We ran GGA-PBEsol on the 180° (010) wall between ferroelectric domains of Pca21 orthorhombic HfO₂ (with the tetragonal pattern reversed and the polar layers shifted by half a cell, strained across the polar axis by 0% along a and +1.5% along b) (remark: not checked against measurements; the cell's two walls differ; the path didn't fully converge; a lower form on the path isn't counted) and found that its barrier for the whole wall to move one step (with oxygen staying in its cation tetrahedron) is 227.0 mJ/m².

When the 180° (010) wall between ferroelectric domains of Pca21 orthorhombic ZrO₂ (with the tetragonal pattern reversed and the polar layers shifted by half a cell, strained across the polar axis by 0% along a and +3% along b) is calculated with r²SCAN (remark: not checked against measurements; the cell's two walls may interact; the path didn't fully converge), the barrier for the whole wall to move one step (with oxygen staying in its cation tetrahedron) is 326.9 mJ/m².

We ran GGA-PBEsol on the (314̄0)-plane 180° domain wall of wz-BN (IDB* structure, kink-kink separation 3.5 cells, kink-mediated wall motion using the existing kinks, ε_biax = +4% (⊥ polar axis)) (remark: not checked against measurements; the path didn't fully converge) and found that its barrier for the whole wall to move one step is 424.2 mJ/m².

We ran LDA on r2SCAN+rVV10 geometries on the (110)-oriented 180° domain wall in tetragonal KNbO₃ (at -2% biaxial strain perpendicular to the polar axis) (remark: not checked against measurements; the path didn't fully converge; may not be converged with the cell's length) and found that its barrier for the whole wall to move one step is 108.1 mJ/m².

When the (101̄0)-plane 180° domain wall of wz-ZnO (zigzag polarity inversion boundary (IDB*)) is calculated with r²SCAN (remark: not checked against measurements; the path didn't fully converge), the barrier for the whole wall to move one step is 232.5 mJ/m².